Calculated properties

Task: estimate the r2SCAN result for antipolar orthorhombic (Pbca) HfO2 with Gd on 12.5% of the cation sites and F on 6.25% of the anion sites (stress-free, one quasi-random Hf28Gd4O60F4 cell) (remark: not checked against measurements).
Answer: minimum pseudocubic lattice parameter 5.072 Å, length of the middle pseudocubic axis 5.132 Å and longest pseudocubic axis 5.269 Å

Q: What does RPBE//rev-vdW-DF2 give for the reaction Ni(tmeda)Cl2* → NiCl2* + tmeda* on Al/Ni-terminated NiAl(110) precovered with 6.1 Cl per nm² (1.64 nm² cell, tmeda: tetramethylethylenediamine) (remark: the barrier may be too high, as the path starts above the reactants' lowest state; the search may have missed a lower arrangement of the layer; the path may rise further; any barrier to entering the layer is left out; only an estimate, as no saddle converged; may be bound too weakly, as this method favours another spin)?
A: The apparent activation energy relative to the gas-phase reactant is 1.43 eV.